Computed values

1. a-SiO2, one He atom: r²SCAN on r²SCAN+rVV10 geometries (remark: not checked against measurements; a learned potential made the glass) 5-cell median of the bottleneck energy on the easiest permeation path through the glass, relative to the permeant in vacuum 0.23 eV, median diffusion barrier over 5 cells (highest point on the lowest-barrier path through the glass, relative to the lowest-energy site) 0.23 eV